Calculated properties

crystal; symmetry; system; method; remark; surface energy [J/m²]
CaCuZnAl; R3m; (11-20)-oriented surface, t_film = 4.2 Å; r2SCAN; -; 1.10
CuAlSTe; Cc; (010)-oriented surface, t_film = 11.9 Å; SevenNet-l3i5 (machine-learned potential); -; 0.28
SrAgBiSe3; P21/m; (010) surface, 8.4 Å film; HISS+SOC; doubtful: it includes the strain energy of another functional's geometry; 0.39
Y2CN2O2; P-3m1; (11-20) surface, 7.4 Å film; MACE-MPA-0 (machine-learned potential); -; 0.99
IrGeP; Pmn2_1; (010)-oriented surface, t_film = 10.8 Å; HSE06; -; 2.37
RuB2; Pmmn; (100) surface, 4.3 Å film; WC; doubtful: it includes the strain energy of another functional's geometry; 3.02
CaPtSi; P2_13; (001)-oriented surface, t_film = 6.3 Å; r2SCAN+SOC; doubtful: it includes the strain energy of another functional's geometry; 1.37
perovskite sodium iron trifluoride; -; (100)-oriented surface, t_film = 8.5 Å; HISS; doubtful: it includes the strain energy of another functional's geometry; 0.51
CeGa2; P6/mmm; (11-20)-oriented surface, t_film = 4.2 Å; vdW-DF2; doubtful: it includes the strain energy of another functional's geometry; 0.82
americium trichloride; P6_3/m; (0001)-oriented surface, t_film = 4.1 Å; PBEsol; -; 0.09
Sc2SbS; R-3m; (11-20)-oriented surface, t_film = 9.5 Å; HSE06; doubtful: it includes the strain energy of another functional's geometry; 0.90
TaCu; P4/nmm; (100) surface, 11.1 Å film; AM05; doubtful: it includes the strain energy of another functional's geometry; 2.81
CaPt2GeSi; P4/nmm; (100) surface, 6.4 Å film; r2SCAN; -; 1.01
Sn5As4P; I4/mmm; (100) surface, 6.0 Å film; PBEsol; doubtful: the cell's symmetry or starting geometry may have kept it from a lower structure; 0.71
CoPtCu4; P-3m1; (10-10) surface, 6.7 Å film; EAM (force field); -; 2.00
rock-salt tin(II) selenide; -; (110)-oriented surface, t_film = 12.6 Å; LDA; doubtful: it includes the strain energy of another functional's geometry; 0.44
Ag3Cu7; P4/mmm; (101) surface, 11.2 Å film; r2SCAN; -; 1.47
Cs4PtO4; I4/m; (001)-oriented surface, t_film = 8.8 Å; PBEsol; -; 0.21
Au8Zn2Sn; C2/m; (100)-oriented surface, t_film = 21.2 Å; HSE06; doubtful: it includes the strain energy of another functional's geometry; 0.98
Hf2TaMoSi2; Pmc2_1; (110)-oriented surface, t_film = 9.7 Å; HISS; doubtful: it includes the strain energy of another functional's geometry; 3.23
TbPd2Ge2; I4/mmm; (100)-oriented surface, t_film = 8.4 Å; PBEsol; -; 1.41
Rh3Cu; I4/mmm; (100)-oriented surface, t_film = 5.6 Å; r2SCAN; -; 2.34
potassium hexafluorouranate(IV); P-62m; (10-10)-oriented surface, t_film = 22.7 Å; HISS; doubtful: it includes the strain energy of another functional's geometry; 0.30
PdSnS; Pca2_1; (010)-oriented surface, t_film = 18.3 Å; PBEsol; -; 1.07